Simulation summary

Q: What does DFT-r2SCAN give for Ga4Pt3MgBa2 [P-4m2, No. 115]?
A: The average Ba Bader charge is 1.26 e, the average Mg Bader charge is 1.45 e, the average Pt Bader charge is -1.37 e and the average Ga Bader charge is 0.04 e.

Task: estimate the DFT-r2SCAN result for AlInPt2Nb2 [Pm, No. 6].
Answer: average Nb Bader charge 1.43 e, average Pt Bader charge -2.50 e, average In Bader charge 0.33 e and average Al Bader charge 1.80 e

Task: estimate the DFT-r2SCAN result for TaNb2Mo2 [Cmcm].
Answer: average Ta Bader charge 0.38 e, average Nb Bader charge 0.42 e and average Mo Bader charge -0.61 e

Q: What does DFT-r2SCAN give for Dy2CuGe6 [Amm2]?
A: The average Dy Bader charge is 1.54 e, the average Cu Bader charge is -0.39 e and the average Ge Bader charge is -0.45 e.